DFT results

| Formula | Symmetry | System | Method | Remark | Result |
|---|---|---|---|---|---|
| VW2MoSi8 | P4/mmm | - | LAK | - | atomic volume 13.4 Å3/atom |
| AgBi<sub>3</sub>S<sub>6</sub> | P-1, triclinic | +1.6% uniaxial deformation along [010], cell otherwise fixed | optPBE-vdW | - | lowest zone-centre optic mode frequency (negative when imaginary) 26.75 cm-1 |
| Co<sub>4</sub>Ga<sub>3</sub>Mn | R-3m, rhombohedral | -2.4% biaxial strain parallel to (0001) | HISS | - | calculated bandgap 0.00 eV |
| CaP<sub>4</sub> | P2<sub>1</sub>/c, monoclinic | - | r2SCAN+D4 | - | calculated bandgap 0.55 eV |
| TaVPd10 | C2/m | - | DFT (r2SCAN) | - | heat of formation -0.33 eV per atom |
| Co<sub>4</sub>HfRh | F-43m, cubic | - | MACE-MPA-0 (machine-learned potential) | - | heat of formation -0.28 eV per atom |
| Ta2Mo3Ni | R-3m | - | DFT (LDA) | - | calculated bandgap 0.00 eV |
| K<sub>2</sub>PtSb<sub>2</sub> | Cmcm, orthorhombic | - | MACE-MPA-0+D3(BJ) (machine-learned potential) | - | atomic volume 31.3 Å3/atom |
| NaCl-type CCr | - | -0.8% biaxial strain parallel to (110) | DFT (LDA) | - | calculated bandgap 0.00 eV |
| Mg2Pd3Sb | P-3m1 | +2.4% biaxial strain in the (0001) plane | DFT-PBEsol | doubtful | E(ε) − E(0) 12.52 meV per atom |
| Mg2HgZnTe4 | P3m1 | - | DFT (r2SCAN) | doubtful | κ<sub>L</sub>,c(300 K) 1.350 W/mK |
| AgCaPd | Imma, orthorhombic | - | DFT-PBEsol | without LO-TO splitting | top zone-centre optical mode 239 cm-1 |
| InSSc<sub>2</sub> | R3m, rhombohedral | - | DFT (r2SCAN) | - | heat of formation -1.31 eV per atom |
| Ge<sub>5</sub>Si<sub>3</sub>Zr<sub>4</sub> | Cm, monoclinic | - | hybrid DFT (HSE06) | - | heat of formation -0.67 eV per atom |
| Ge<sub>2</sub>LaPdSi | I4mm, tetragonal | +1% biaxial strain parallel to (100) | hybrid DFT (HSE06) | without LO-TO splitting | top zone-centre optical mode 329 cm-1 |
| Ti2S4Br3Cl | P1 | on the lattice of Hf2S4Br3Cl | HSE06+D3(BJ) | - | calculated bandgap 1.83 eV |